According to LMBJ, CoSF [P3m1] has a calculated smallest direct gap of 3.144 eV.
At the MACE-MPA-0 (machine-learned potential) level, La2Ni4ZnGe3 (lanthanum nickel zinc germanide) [No. 115] shows a formation energy of -0.6 eV per atom.
At the MACE-MPA-0+D3(BJ) (machine-learned potential) level, rhombohedral aluminum carbide (+1.8% shear strain between [0001] and [11-20]) shows a lowest optical phonon at the zone centre (negative if imaginary) of 162.4 cm⁻¹.
At the WC level, ScLaPt2Al2 [P-3m1] (at 12 GPa) shows a density of states within about 0.2 eV of the Fermi level of 0.583 states/eV per atom.
According to GGA-PBEsol, SnHfO3 (tin hafnium oxide) [No. 160] (started as R3c) has an energy relative to the R3m structure of -0.02 meV/atom.
At the HLE17 level, V2SSeTe2 [No. 160] (on the lattice of Zr2SSeTe2) shows a net magnetic moment of 0.3 μB per atom.
According to SG4, intermetallic CoAl2 [No. 123] has a bulk modulus of 132 GPa.
At the r²SCAN level, Hg2Zn5STe6 [No. 160] shows a lowest optical phonon at the zone centre (negative if imaginary) of 14.98 cm⁻¹.
At the PET-MAD-S 1.6 (machine-learned potential) level, intermetallic WAl5 [No. 155] (+1.2% uniaxial strain along [1-100]) shows a lowest optical phonon at the zone centre (negative if imaginary) of 150.3 cm⁻¹.
Experimentally, unstrained Na (Im-3m) has a resistivity of 4.29 μΩ cm and an electron–phonon coupling constant of 0.16 (recommended thermodynamic lambda). Experimentally, unstrained Na (bcc, Im-3m) has a resistivity of 4.2 μΩ cm (273 K). At the r²SCAN level, Na [Im-3m] (-0.75% biaxial strain in the (111) plane) shows a resistivity from phonons at 300 K (in the basal plane) of 3.004 μΩ cm, a resistivity from phonons at 300 K (along c) of 3.092 μΩ cm, an electron-phonon coupling constant λ of 0.173 and an electrons' mean free path at 300 K of 46.95 nm.
At the mBEEF level, intermetallic LaTi5Al4 [No. 123] (on the lattice of LaSc5Al4) shows a density of states within about 0.2 eV of the Fermi level of 1.017 states/eV per atom, a spin polarisation near the Fermi level of 49.61 % and a largest spin moment on one atom of 1.208 μB.
At the GGA-PBEsol level, intermetallic Ti4GaPb [No. 187] shows a density of states within about 0.2 eV of the Fermi level of 1.045 states/eV per atom, a shear modulus (Hill average) of 59.46 GPa, a Young's modulus (Hill average) of 153.6 GPa, an elastic constant C11 of 211.4 GPa, an elastic constant C12 of 112.9 GPa and an elastic constant C13 of 55.53 GPa.